DFT results

At the r2SCAN+U level, NiPdAu2O4 in C2/m shows an electrons per atom (filled shells, Ni 3d) of 8.2, a band centre from the Fermi level (filled shells, Ni 3d) of -3.57 eV, an electrons per atom (filled shells, Pd 4d) of 8.0, a band centre from the Fermi level (filled shells, Pd 4d) of -4.65 eV, an electrons per atom (filled shells, Au 5d) of 9.4 and a band centre from the Fermi level (filled shells, Au 5d) of -3.62 eV.
At the r2SCAN level, Ti<sub>4</sub>C<sub>2</sub>BiSb in P-6m2, hexagonal shows an electrons per atom (filled shells, Ti 3d) of 2.9, a band centre from the Fermi level (filled shells, Ti 3d) of -2.54 eV, an electrons per atom (filled shells, C 2p) of 3.4, a band centre from the Fermi level (filled shells, C 2p) of -3.63 eV, an electrons per atom (filled shells, Bi 6s) of 1.8 and a band centre from the Fermi level (filled shells, Bi 6s) of -11.84 eV.
According to r2SCAN+rVV10, CH<sub>3</sub>NdO<sub>7</sub>S in P4<sub>1</sub>, tetragonal has an electrons per atom (filled shells, S 3p) of 1.2, a band centre from the valence band top (filled shells, S 3p) of -6.08 eV, an electrons per atom (filled shells, O 2p) of 4.8 and a band centre from the valence band top (filled shells, O 2p) of -2.96 eV.
At the r2SCAN level, K2RaAm2O7 in I4/mmm shows an electrons per atom (filled shells, K 3p) of 6.0, a band centre from the valence band top (filled shells, K 3p) of -12.46 eV, an electrons per atom (filled shells, Am 6d) of 1.6, a band centre from the valence band top (filled shells, Am 6d) of -3.21 eV, an electrons per atom (filled shells, Am 5f) of 5.8 and a band centre from the valence band top (filled shells, Am 5f) of -1.36 eV.
According to r2SCAN, the barium silver chromium sulfide BaAg<sub>2</sub>CrS<sub>4</sub> in I222, orthorhombic has an electrons per atom (filled shells, Ag 4d) of 9.8, a band centre from the valence band top (filled shells, Ag 4d) of -4.35 eV, an electrons per atom (filled shells, Ba 5p) of 6.0, a band centre from the valence band top (filled shells, Ba 5p) of -13.38 eV, an electrons per atom (filled shells, Cr 3d) of 4.7 and a band centre from the valence band top (filled shells, Cr 3d) of -3.35 eV.
At the r2SCAN level, the Ni-Au-In compound Ni<sub>3</sub>Au<sub>2</sub>In<sub>2</sub> in R-3m, rhombohedral shows an electrons per atom (filled shells, Ni 3d) of 9.0, a band centre from the Fermi level (filled shells, Ni 3d) of -1.46 eV, an electrons per atom (filled shells, Au 5d) of 9.7, a band centre from the Fermi level (filled shells, Au 5d) of -4.68 eV, an electrons per atom (filled shells, In 5s) of 1.3 and a band centre from the Fermi level (filled shells, In 5s) of -6.36 eV.
At the r2SCAN+rVV10 level, Ca<sub>2</sub>P<sub>2</sub>Se<sub>6</sub> in R-3, rhombohedral shows an electrons per atom (filled shells, P 3p) of 3.0, an electrons per atom (filled shells, Se 4p) of 4.7 and a band centre from the valence band top (filled shells, Se 4p) of -1.56 eV.
At the r2SCAN level, the Zr-Co-Pd-Zn compound Zr<sub>2</sub>CoPdZn in P2<sub>1</sub>/m, monoclinic shows an electrons per atom (filled shells, Zn 3d) of 9.9 and a band centre from the Fermi level (filled shells, Zn 3d) of -7.32 eV.
At the r2SCAN level, SrIn<sub>2</sub>(P<sub>2</sub>O<sub>7</sub>)<sub>2</sub> in C2/c, monoclinic shows an electrons per atom (filled shells, O 2p) of 5.0 and a band centre from the valence band top (filled shells, O 2p) of -2.73 eV.
According to r2SCAN, the Ca-Mg-Al compound Ca<sub>2</sub>MgAl in Fm-3m, cubic has an electrons per atom (filled shells, Al 3p) of 3.6 and a band centre from the Fermi level (filled shells, Al 3p) of -1.24 eV.
At the r2SCAN level, SbAs3 in Pmmn shows an electrons per atom (filled shells, As 4p) of 3.3 and a band centre from the Fermi level (filled shells, As 4p) of -3.80 eV.
At the r2SCAN level, the zirconium manganese antimonide Zr<sub>6</sub>MnSb<sub>2</sub> in P-62m, hexagonal shows an electrons per atom (filled shells, Zr 4d) of 3.2, a band centre from the Fermi level (filled shells, Zr 4d) of -1.63 eV, an electrons per atom (filled shells, Mn 3d) of 5.7, a band centre from the Fermi level (filled shells, Mn 3d) of -2.51 eV, an electrons per atom (filled shells, Sb 5s) of 1.5 and a band centre from the Fermi level (filled shells, Sb 5s) of -10.21 eV.
At the r2SCAN level, the Ca-Pt-Sn compound CaPt<sub>2</sub>Sn<sub>2</sub> in P4/nmm, tetragonal shows an electrons per atom (filled shells, Pt 5d) of 9.2, a band centre from the Fermi level (filled shells, Pt 5d) of -3.55 eV, an electrons per atom (filled shells, Sn 5s) of 1.5, a band centre from the Fermi level (filled shells, Sn 5s) of -7.92 eV, an electrons per atom (filled shells, Sn 5p) of 2.9 and a band centre from the Fermi level (filled shells, Sn 5p) of -3.52 eV.
At the r2SCAN level, the bismuth magnesium fluoride BiMgF<sub>5</sub> in C2/c, monoclinic shows an electrons per atom (filled shells, Bi 6s) of 1.9, a band centre from the valence band top (filled shells, Bi 6s) of -6.81 eV, an electrons per atom (filled shells, Bi 6p) of 0.9, a band centre from the valence band top (filled shells, Bi 6p) of -3.98 eV, an electrons per atom (filled shells, F 2p) of 5.7 and a band centre from the valence band top (filled shells, F 2p) of -2.52 eV.
According to r2SCAN+rVV10, CdSn2F6·6H2O in P-1 has an electrons per atom (filled shells, O 2p) of 5.1, a band centre from the valence band top (filled shells, O 2p) of -4.29 eV, an electrons per atom (filled shells, H 1s) of 0.3, a band centre from the valence band top (filled shells, H 1s) of -7.43 eV, an electrons per atom (filled shells, F 2p) of 5.6 and a band centre from the valence band top (filled shells, F 2p) of -3.53 eV.
At the r2SCAN level, the niobium vanadium tin carbide Nb<sub>3</sub>VSn<sub>2</sub>C<sub>2</sub> in P3m1, trigonal shows an electrons per atom (filled shells, Sn 5p) of 2.7, a band centre from the Fermi level (filled shells, Sn 5p) of -3.70 eV, an electrons per atom (filled shells, C 2p) of 3.2 and a band centre from the Fermi level (filled shells, C 2p) of -4.68 eV.
At the r2SCAN level, Mg<sub>2</sub>Ru<sub>5</sub>GeSi<sub>2</sub> in P4/mbm, tetragonal shows an electrons per atom (filled shells, Ru 4d) of 7.6, a band centre from the Fermi level (filled shells, Ru 4d) of -2.34 eV, an electrons per atom (filled shells, Ge 4s) of 1.3, a band centre from the Fermi level (filled shells, Ge 4s) of -9.59 eV, an electrons per atom (filled shells, Ge 4p) of 2.8 and a band centre from the Fermi level (filled shells, Ge 4p) of -4.00 eV.
According to r2SCAN, Ni2TaIn in P4/mmm has an electrons per atom (filled shells, Ni 3d) of 8.8, a band centre from the Fermi level (filled shells, Ni 3d) of -2.53 eV, an electrons per atom (filled shells, Ta 5d) of 4.0, a band centre from the Fermi level (filled shells, Ta 5d) of -3.41 eV, an electrons per atom (filled shells, In 5s) of 1.1 and a band centre from the Fermi level (filled shells, In 5s) of -6.72 eV.
At the r2SCAN+rVV10 level, the rubidium silver copper telluride RbAg<sub>2</sub>CuTe<sub>2</sub> in C2/m, monoclinic shows an electrons per atom (filled shells, Rb 4p) of 6.0, a band centre from the valence band top (filled shells, Rb 4p) of -12.05 eV, an electrons per atom (filled shells, Ag 4d) of 9.9, a band centre from the valence band top (filled shells, Ag 4d) of -4.68 eV, an electrons per atom (filled shells, Cu 3d) of 9.8 and a band centre from the valence band top (filled shells, Cu 3d) of -2.47 eV.
At the r2SCAN+U level, the lead vanadium oxide PbV<sub>6</sub>O<sub>11</sub> in C2/m, monoclinic shows an electrons per atom (filled shells, Pb 6s) of 1.9, a band centre from the Fermi level (filled shells, Pb 6s) of -7.73 eV, an electrons per atom (filled shells, Pb 6p) of 0.9, a band centre from the Fermi level (filled shells, Pb 6p) of -5.18 eV, an electrons per atom (filled shells, V 3d) of 3.0 and a band centre from the Fermi level (filled shells, V 3d) of -3.24 eV.
According to r2SCAN, MnSc3C4 in Immm has an electrons per atom (filled shells, Sc 3d) of 1.8, a band centre from the Fermi level (filled shells, Sc 3d) of -2.85 eV, an electrons per atom (filled shells, Mn 3d) of 5.6, a band centre from the Fermi level (filled shells, Mn 3d) of -2.63 eV, an electrons per atom (filled shells, C 2p) of 3.4 and a band centre from the Fermi level (filled shells, C 2p) of -4.25 eV.
At the r2SCAN level, the Ir-Pd-In compound IrPdIn<sub>2</sub> in P4/mmm, tetragonal shows an electrons per atom (filled shells, In 5p) of 2.1 and a band centre from the Fermi level (filled shells, In 5p) of -4.46 eV.
According to r2SCAN+rVV10, the strontium molybdenum telluride SrMo<sub>6</sub>Te<sub>8</sub> in R-3, rhombohedral has an electrons per atom (filled shells, Mo 4d) of 5.3, a band centre from the Fermi level (filled shells, Mo 4d) of -2.47 eV, an electrons per atom (filled shells, Te 5s) of 1.8, a band centre from the Fermi level (filled shells, Te 5s) of -11.56 eV, an electrons per atom (filled shells, Te 5p) of 4.4 and a band centre from the Fermi level (filled shells, Te 5p) of -3.16 eV.
According to r2SCAN+rVV10, Sb2Te in Cmcm has an electrons per atom (filled shells, Sb 5s) of 1.8, a band centre from the Fermi level (filled shells, Sb 5s) of -9.17 eV, an electrons per atom (filled shells, Sb 5p) of 3.1, a band centre from the Fermi level (filled shells, Sb 5p) of -3.29 eV, an electrons per atom (filled shells, Te 5s) of 1.9 and a band centre from the Fermi level (filled shells, Te 5s) of -11.56 eV.
At the r2SCAN level, the strontium calcium titanium oxide Sr<sub>2</sub>CaTi<sub>3</sub>O<sub>9</sub> in P1, triclinic shows an electrons per atom (filled shells, Ti 3d) of 2.0, a band centre from the valence band top (filled shells, Ti 3d) of -3.19 eV, an electrons per atom (filled shells, O 2p) of 5.1 and a band centre from the valence band top (filled shells, O 2p) of -2.14 eV.
At the r2SCAN level, the strontium palladium bismuth arsenide Sr<sub>2</sub>Pd<sub>4</sub>BiAs<sub>3</sub> in P-4m2, tetragonal shows an electrons per atom (filled shells, As 4s) of 1.7, a band centre from the Fermi level (filled shells, As 4s) of -11.25 eV, an electrons per atom (filled shells, As 4p) of 3.9 and a band centre from the Fermi level (filled shells, As 4p) of -3.43 eV.
According to r2SCAN, the europium iridium germanide EuIr<sub>2</sub>Ge<sub>2</sub> in I4/mmm, tetragonal has an electrons per atom (filled shells, Eu 5d) of 1.8, a band centre from the Fermi level (filled shells, Eu 5d) of -3.88 eV, an electrons per atom (filled shells, Eu 4f) of 6.8, a band centre from the Fermi level (filled shells, Eu 4f) of -0.42 eV, an electrons per atom (filled shells, Ir 5d) of 8.1 and a band centre from the Fermi level (filled shells, Ir 5d) of -3.31 eV.
According to r2SCAN, the Y-Au-Ga compound Y<sub>2</sub>Au<sub>3</sub>Ga in Pmm2, orthorhombic has an electrons per atom (filled shells, Ga 4p) of 2.6 and a band centre from the Fermi level (filled shells, Ga 4p) of -2.64 eV.
At the r2SCAN level, KHPO<sub>3</sub>F in P2<sub>1</sub>, monoclinic shows an electrons per atom (filled shells, O 2p) of 5.0, a band centre from the valence band top (filled shells, O 2p) of -2.33 eV, an electrons per atom (filled shells, F 2p) of 5.6 and a band centre from the valence band top (filled shells, F 2p) of -4.98 eV.
According to r2SCAN, the Sc-Rh-Pd-Ga compound ScRh<sub>4</sub>PdGa<sub>2</sub> in P4/mmm, tetragonal has an electrons per atom (filled shells, Ga 4s) of 1.2, a band centre from the Fermi level (filled shells, Ga 4s) of -6.97 eV, an electrons per atom (filled shells, Ga 4p) of 2.2 and a band centre from the Fermi level (filled shells, Ga 4p) of -3.62 eV.
According to r2SCAN, the Sc-Rh-Bi compound Sc<sub>7</sub>Rh<sub>2</sub>Bi<sub>2</sub> in Imm2, orthorhombic has an electrons per atom (filled shells, Bi 6p) of 3.9 and a band centre from the Fermi level (filled shells, Bi 6p) of -3.02 eV.
According to r2SCAN, UCo2Ge2 in I4/mmm has an electrons per atom (filled shells, Ge 4s) of 1.3, a band centre from the Fermi level (filled shells, Ge 4s) of -9.34 eV, an electrons per atom (filled shells, Ge 4p) of 2.9 and a band centre from the Fermi level (filled shells, Ge 4p) of -3.50 eV.